Simulation summary

We ran HSE06 on orthorhombic Ca3SnF2 in Cmcm, no. 63 (+1.6% equibiaxial strain in (001), other strain components zero) and found that its theoretical band gap is 1.5 eV.

When orthorhombic boron sulfide (B2S3) in Cmc2_1, no. 36 (ε_[100] = +1%, uniaxial) is calculated with HSE12s, the theoretical band gap is 3.2 eV. In the lab, unstrained B2S3 (phase not stated) shows a band gap of 3.7 eV.

When Nb3Mo3SnGe in R3 is calculated with r2SCAN, the formation energy is -0.2 eV per atom.

We ran r2SCAN+rVV10 on Hf2HgI2Br2 in C2/m (remark: doubtful) and found that its mean electron effective mass is 0.58 electron masses.

We ran optB88-vdW on trigonal HfWGaC in P-3m1, no. 164 (remark: doubtful: it includes the strain energy of another functional's geometry) and found that its formation energy is -0.4 eV per atom.

We ran r2SCAN on tetragonal perovskite potassium niobate (ε_[001] = +1%, uniaxial) and found that its lattice constant a is 3.969 Å, its lattice constant c is 4.148 Å, its density is 4.575 g/cm³, its mean distance to the nearest neighbour is 2.089 Å, its shortest distance from Nb to its first shell of neighbours is 1.838 Å and its longest distance from Nb to its first shell of neighbours is 2.310 Å. As measured, unstrained KNbO3 (perovskite type) has a density of 4.62 g/cm³ (X-ray cell volume). As measured, unstrained KNbO3 (tetragonal, P4mm) has a = 3.997, c = 4.064 Å (phase above 224 C).

When rhombohedral Cd4PbS3Te2 in R3m, no. 160 is calculated with SevenNet-0+D3(BJ) (machine-learned potential), the formation energy is -0.5 eV per atom.

When BaIrNiGa in R3m is calculated with PBEsol+DMFT, the theoretical band gap is 0.0 eV.